Calculated properties

1. NbTaTiC3 [I4mm, #107], uniaxial strain ∥ [110]: -1%: MACE-MPA-0 (machine-learned potential) strain energy 2.180 meV/atom, applied uniaxial stress (σ > 0 for tension) -6.480 GPa
2. Si5Ge3Sn2 [R3m], +1.5% biaxial strain in the (0001) plane: GFN1-xTB (tight binding) strain energy 4.337 meV/atom, average in-plane normal stress (+ tensile, − compressive) 1.947 GPa
3. Mn2LiNaO4 [P2, #3], uniaxial strain ∥ [001]: -1%: SevenNet-0+D3(BJ) (machine-learned potential) strain energy 0.437 meV/atom, applied uniaxial stress (σ > 0 for tension) -1.350 GPa
4. AuI [P42/ncm, #138], +3% (001) biaxial strain: LDA strain energy 6.119 meV/atom, average in-plane normal stress (+ tensile, − compressive) 1.016 GPa
5. Nb2ZrHf2N5 [I4mm, #107], +0.8% (100) biaxial strain: PBE (remark: doubtful) strain energy 2.335 meV/atom
6. ordered Sn0.5Ge0.5Se [R-3m, #166], uniaxial strain ∥ [11-20]: +2.4%: PBEsol strain energy 3.097 meV/atom, applied uniaxial stress (σ > 0 for tension) 1.669 GPa
7. Pd2Co5 [C2/m, #12], (100) biaxial strain, ε∥ = +3%, ε⊥ = 0: PBEsol (remark: doubtful) strain energy 29.71 meV/atom
8. ordered Sc0.5In0.5N [P4/mmm, #123], uniaxial strain ∥ [001]: +2%: PBE strain energy 3.076 meV/atom, applied uniaxial stress (σ > 0 for tension) 3.744 GPa
9. ordered Si0.5Ge0.5 [Pmma, #51], -2% (100) biaxial strain: Tersoff (force field) strain energy 10.32 meV/atom, average in-plane normal stress (+ tensile, − compressive) -3.994 GPa
10. zinc-blende CdS [F-43m], -1% biaxial strain in the (110) plane: PET-OMAD-S (machine-learned potential) strain energy 1.259 meV/atom, average in-plane normal stress (+ tensile, − compressive) -0.825 GPa
11. Ti4MgO8 [R-3m, #166], -0.8% (0001) biaxial strain: MACE-MPA-0 (machine-learned potential) strain energy 1.441 meV/atom, average in-plane normal stress (+ tensile, − compressive) -2.517 GPa
12. LaYGeI2 [R3m], +3% biaxial strain in the (0001) plane, other dimensions held: LDA strain energy 15.61 meV/atom, average in-plane normal stress (+ tensile, − compressive) 2.392 GPa
13. ordered In0.25Ga0.75P [R3m, #160], +3% (0001) biaxial strain: PBEsol strain energy 18.99 meV/atom, average in-plane normal stress (+ tensile, − compressive) 4.624 GPa
14. ordered ZrSe1.5S0.5 [Cm, #8], +1% (100) biaxial strain: GFN1-xTB (tight binding) (remark: doubtful: it relaxed to a cell whose proportions differ from the given one's by over 8%) strain energy 1.439 meV/atom, average in-plane normal stress (+ tensile, − compressive) 0.946 GPa
15. Zn2Co2Ru2SiGe [P-4m2, #115], [100]–[001] shear strain: +4.5%: PET-OMat-S (machine-learned potential) strain energy 6.257 meV/atom, σ_shear 3.567 GPa
16. ZnCd2MgTe4 [Cm, #8], [100]–[010] shear strain: +1.5%: MACE-MPA-0+D3(BJ) (machine-learned potential) strain energy 0.191 meV/atom, σ_shear 0.125 GPa